We ran DFT (PBEsol) on Te grain boundary diffusion along the Σ9 (221)[1-10] symmetric tilt boundary in fcc Ag (remark: the same calculation in r2SCAN missed its lab check) and found that its migration energy of the substitutional tellurium–silver vacancy complex along [1-10] is 0.53 eV and its migration energy of the substitutional tellurium–silver vacancy complex along [11-4] is 0.59 eV.